formula & space group & functional & remark & result \\
\hline
tetragonal La$_{2}$Cr$_{4}$Si$_{3}$GeC$_{2}$ & I4mm & GGA-PBEsol & - & longitudinal wave velocity of the polycrystalline aggregate 7.057 km/s; shear sound speed (polycrystalline) 4.338 km/s; Debye temperature from elastic constants 587.4 K \\
hexagonal MoRu & P$\bar{6}$m2 & r²SCAN & - & ρλ figure of merit for basal-plane transport 5.530 10⁻¹⁶ Ω m²; ρ$_{0λ}$ along c 7.659 10⁻¹⁶ Ω m² \\
monoclinic Hg$_{2}$Zn$_{2}$Se$_{3}$Te & C2 & PET-MAD-S 1.6 (machine-learned potential) & - & maximum phonon frequency at Γ (simulation cell) 210.4 cm⁻¹ \\
monoclinic Nb$_{2}$AsP & Pc & r²SCAN & - & formation enthalpy -0.9 eV per atom \\
NaBeAs & P-6m2 & HSE & - & calculated direct gap E$_{g}$,dir 1.901 eV \\
CaCdGe & P4/nmm & AM05 & - & electronic density of states near the Fermi level (within about 0.4 eV) 0.261 states/eV per atom \\
tetragonal Sr$_{2}$SiGeN$_{4}$ & I$\bar{4}$ & TM & doubtful & electron effective mass 0.49 mₑ \\
tetragonal Cu$_{2}$InBS$_{4}$ & I$\bar{4}$ & vdW-DF2 & - & CuInS$_{2}$–CuBS$_{2}$ mixing energy (I$\bar{4}$2d endmembers as reference) 20.69 meV per atom \\